Calculations on an O atom (bonded to 2 In, 1 Ga and 1 Zn; 3.69 Å from the defect) at interstitial H (charge -1; as a hydroxyl; nearest metals Zn at 2.4 Å, Ga at 2.7 Å, In at 2.8 Å, In at 2.9 Å and Zn at 3.3 Å) in am-InGaZnO4 with DFT (r2SCAN) (remark: not checked against measurements; a learned potential made the glass; metals trap two of the electrons, and in HSE06 such forms are almost never as stable as charge +1; includes a lasting rearrangement of the glass; without the cell's charged background, about 0.2 eV higher per unit of positive charge; with the core hole its sign may differ) yield an initial-state O 1s core-level binding energy shift relative to the O average in the defect-free film of 0.55 eV and an initial-state ΔBE(O 1s) vs. the same atom without the defect of 0.20 eV. With hybrid DFT (HSE06), we obtain for an Ir dopant on a B site in h-boron nitride (#194) a luminescence band width at 300 K for capture of a hole by the defect with charge -1 of 0.62 eV. Calculations on the ligand transfer F* + SiCl4 → Cl* + SiFCl3, which hands Cl to a top Si atom (originally bonded to 3 O and 1 F) on a-SiO2 with an areal fluorine density of 4.1×10¹⁴ cm⁻² (cell area 1.45 nm²) with transition-state theory on RPBE//r2SCAN+rVV10 (remark: r2SCAN+rVV10 missed its lab check on barriers; one patch of a glass that a learned potential made) yield a log10 of the rate in s⁻¹ at which a free site reacts over the barrier with the gas at 1 Torr, 150 °C of -28.6, a log10 of the rate in s⁻¹ at which a free site reacts over the barrier with the gas at 1 Torr, 250 °C of -23.0 and a log10 of the rate in s⁻¹ at which a free site reacts over the barrier with the gas at 1 Torr, 350 °C of -19.1. Calculations on Se on Si's site next to a vacancy of Si in 4H-SiC (P63mc) (in the lowest form on its migration path) with DFT (PBEsol) (remark: a rival form or path lies close; not checked against measurements) yield a charge-state +1 relaxation volume, Fermi level pinned to the valence band edge of -5.8 Å^3 and a relaxation volume for q = +1, EF at the CBM of -5.6 Å^3.